Ru(0001) with 4.0 Cl per nm² on its terrace, etch step *RuCl3 + *Cl → RuCl4(g) (the Ru is an adatom, and takes Cl from the terrace), 1.01 nm² cell | rev-vdW-DF2//r2SCAN+rVV10 (remark: not checked against measurements; a structure isn't fully relaxed; its electronic state is in doubt; the open-shell product is less sure) | energy change of reaction through to fully separated products: 5.80 eV
MoO₂Cl* dissociation to MoO₂* + Cl* at the (110) surface of molybdenum | rev-vdW-DF2 (remark: this method puts whole depositions too far uphill) | reaction energy at infinite separation of the adsorbed species: -0.50 eV